{"formula": "TiTaNbRh(110) surface", "sg": "P4mm", "case": "film thickness 4.5 Å", "xc": "DFT (PBEsol)", "surface energy [J/m2]": 2.39}
{"formula": "AgCuCdGeSe4", "sg": "I-4", "case": "nickel substitutional on silver (Ni_Ag), 1 of 4 replaced", "xc": "DFT (PBEsol)", "substitution energy [eV]": 0.37}
{"formula": "HfZr2N(11-20) surface", "sg": "R-3m", "case": "film thickness 8.0 Å", "xc": "HSE06 hybrid DFT", "work function [eV]": 3.06}
{"formula": "tetragonal Pt3Al", "sg": "P4/mbm", "xc": "HSE06 hybrid DFT", "density of states within about 0.4 eV of the Fermi level [states/eV per atom]": 0.379}